- gaseous Cu(nacnac)(CNMe), name: (N,N'-dimethyl-2,4-pentanediiminato)(methyl isocyanide)copper: ωB97M-V//ωB97X-D3(BJ) (remark: the ion is at best metastable) C 2p share of the extra electron's orbital in the relaxed anion 64 %, N 2p share of the extra electron's orbital in the relaxed anion 11 %, Cu 3d share of the extra electron's orbital in the relaxed anion 6 %, share of the extra electron's orbital in the relaxed anion that lies outside the free atoms' occupied shells 10 %, root-mean-square radius of the extra electron's orbital in the relaxed anion 2.2 Å